Q: What does r²SCAN give for a metal with a share of the trapped electrons at an O vacancy holding one H (charge -1; with two electrons trapped on metals) in amorphous InGaZnO4 (cooled at 3 K/ps) (remark: such values missed their lab check, which had only other elements; a learned potential made the glass; some sites may ionize in a larger cell; some sites include a lasting rearrangement of the glass; most sites are probably less stable than at charge +1)?
A: The mean absolute ¹¹⁵In NQCC (C_Q) for the 4 sites with 5 O in the first coordination shell is 189 MHz.